Sb at the Σ17 (530)/[001] STGB of body-centered cubic Mo, solute coverage of one atom per 0.87 nm²; r2SCAN (remark: only its sign was checked against measurements); Rice-Wang change in the work of separation per solute atom (negative if embrittling) (solute left where the cleavage finds it): -1.63 eV; change in the work of separation per area (solute left where the cleavage finds it): -0.30 J/m²
atom of copper replacing nickel at the coincidence interface joining the (110) face of NiAl to the (0001) face of ruthenium, interfacial solute density of one atom per 0.93 nm², 8:15 surface cells in coincidence at 30°, ruthenium layer strained by -0.2% and -2.2%; r2SCAN (remark: this method missed its lab check; an idealized interface, with no sites tried inside the Ru; the conductor would break within itself first); Rice-Wang change in the work of separation per solute atom (negative if embrittling) (solute on the Ru fracture surface): 1.28 eV; change in the work of separation per area (solute on the Ru fracture surface): 0.22 J/m²
Cl_Sc at the CSL interface between Al$_{3}$Sc(111) and wurtzite AlN(000$\bar{1}$) with N termination of the AlN, Γ = 1/1.16 atoms/nm², 4:13 interface supercell, twisted by 13.9°, AlN lattice strained 3.2% and 3.2%; r2SCAN (remark: this method missed its lab check; an idealized interface, with no sites tried inside the AlN; a lower, rearranged form isn't counted; the conductor would break within itself first; the fracture surfaces are metastable); Rice-Wang change in the work of separation per solute atom (negative if embrittling) (solute on the Al3Sc fracture surface): -1.32 eV; change in the work of separation per area (solute on the Al3Sc fracture surface): -0.18 J/m²
Ti-doped Al Σ5 (310)[001] symmetric tilt grain boundary (fcc), solute coverage of one atom per 1.01 nm²; RPBE (remark: only its sign in r2SCAN was checked against measurements; may depend on the cell's size); Rice-Wang change in the work of separation per solute atom (negative if embrittling) (solute at its most stable site on either fracture surface): 0.15 eV
Pd at the [1$\bar{1}$00](11$\bar{2}$1) STGB in hcp Ru (tilt axis [1$\bar{1}$00], boundary plane (11$\bar{2}$1)), solute coverage of one atom per 0.84 nm²; RPBE (remark: only its sign in r2SCAN was checked against measurements); Rice-Wang change in the work of separation per solute atom (negative if embrittling) (solute left where the cleavage finds it): -1.16 eV
MnP-type NiSi with Mg substituted on Si sites at the (011) twin boundary, solute coverage of one atom per 0.66 nm²; RPBE (remark: not checked against measurements); Rice-Wang change in the work of separation per solute atom (negative if embrittling) (solute at its most stable site on either fracture surface): -0.73 eV
Cu-for-Al substitution at the Σ5 (210)[001] symmetric tilt grain boundary in RuAl of CsCl type, solute coverage of one atom per 1.19 nm²; r2SCAN (remark: not checked against measurements; the host has moments that may be an artifact); Rice-Wang change in the work of separation per solute atom (negative if embrittling) (solute at its most stable site on either fracture surface): -0.20 eV; change in the work of separation per area (solute at its most stable site on either fracture surface): -0.03 J/m²; free-surface segregation energy from a substitutional site in bulk RuAl (negative if bound) (solute at its most stable site on either fracture surface): -0.71 eV
Ag_Al substitutional defect at the (112) symmetric [1$\bar{1}$0]-tilt grain boundary in θ-CuAl$_{2}$, solute coverage of one atom per 0.83 nm²; RPBE (remark: not checked against measurements; the fracture surfaces are metastable); Rice-Wang change in the work of separation per solute atom (negative if embrittling) (solute left where the cleavage finds it): 0.15 eV